At the r2SCAN+rVV10 level, indium tungsten rhenium sulfide (InW3Re3S8) (R3) shows a shear modulus G of 46 GPa and an E of 113 GPa.
According to PBEsol, Hf8W2Mo3Re10Zn (C2/m) has a shear modulus G of 80 GPa and an E of 216 GPa.
At the r2SCAN+rVV10 level, holmium erbium tantalum boride (HoErTaB6) (P6mm) shows a shear modulus G of 214 GPa and an E of 484 GPa.
At the r2SCAN level, palmierite-type strontium orthophosphate shows a shear modulus G of 49 GPa and an E of 126 GPa.
At the r2SCAN level, barium niobium oxide (Ba4Nb9O16) (I4/mmm) shows a shear modulus G of 100 GPa and an E of 252 GPa.
At the r2SCAN level, zirconium tantalum nitride (Zr5TaN6) (C2/m) shows a shear modulus G of 155 GPa and an E of 392 GPa.
According to r2SCAN, Ti3TaIr2O (Fd-3m) has a shear modulus G of 92 GPa and an E of 245 GPa.
At the r2SCAN+rVV10 level, AlSbO3 (P6322) shows a shear modulus G of 35 GPa and an E of 86 GPa.
At the r2SCAN+rVV10 level, PbPa2O6 (P-31m) shows a shear modulus G of 36 GPa and an E of 95 GPa.
According to r2SCAN, barium silicide (Ba3Si4) (Cmcm) has a shear modulus G of 19 GPa and an E of 49 GPa.
At the r2SCAN level, W2NiRh2Ir3 (Amm2) shows a shear modulus G of 155 GPa and an E of 403 GPa.
According to r2SCAN, neptunium zirconium carbide (NpZrC2) (R-3m) has a shear modulus G of 113 GPa and an E of 281 GPa.
According to r2SCAN, Ra4ThO6 (R-3c) has a shear modulus G of 27 GPa and an E of 72 GPa.
According to r2SCAN, NbNi3 intermetallic (P21/m) has a shear modulus G of 90 GPa and an E of 238 GPa.
According to r2SCAN, NaTi2O2N (P-3m1) has a shear modulus G of 115 GPa and an E of 283 GPa.
At the r2SCAN level, La2CeYTi2O10 (Pm) shows a shear modulus G of 56 GPa and an E of 147 GPa.
At the r2SCAN+U level, molybdenum oxide (Mo3O8) (C2/m) shows a shear modulus G of 13 GPa and an E of 34 GPa.
According to r2SCAN, lead bismuth telluride (Pb3BiTe4) (Pm-3m) has a shear modulus G of 16 GPa and an E of 42 GPa.
At the r2SCAN level, PaV2Si2C (I4/mmm) shows a shear modulus G of 70 GPa and an E of 182 GPa.
According to r2SCAN, ZnUO4 (zinc uranate) (Pbcn) has a shear modulus G of 53 GPa and an E of 141 GPa.
At the r2SCAN level, K2Cu2ThS4 (C2/m) shows a shear modulus G of 21 GPa and an E of 54 GPa.
At the r2SCAN level, Hf3TiN4 (R-3m) shows a shear modulus G of 175 GPa and an E of 434 GPa.
At the r2SCAN level, CsSc9Ir8Pt4Al5Te2 (Pmmm) shows a shear modulus G of 50 GPa and an E of 124 GPa.
According to r2SCAN, Co2Pt5Cu2 intermetallic (P-3m1) has a shear modulus G of 91 GPa and an E of 242 GPa.